Calculated properties

ordered Sn0.25Ge0.75Se2 in P-4, #81 by DFT (PBEsol) → lattice constant a 5.806 Å, lattice constant c 9.876 Å, density 4.829 g/cm³, mean distance to the nearest neighbour 2.389 Å